compound	system	functional	remark	isotropic part of the 17O hyperfine tensor at the atom with the largest spin, charge state +1 [MHz]
missing gallium atom with 3 added H near the interface of amorphous Al2O3 on amorphous InGaZnO4	2.2 Å deep in a-InGaZnO4, measured from interface 1	HSE06 hybrid DFT	one site in one model; this method missed its lab check	-68.1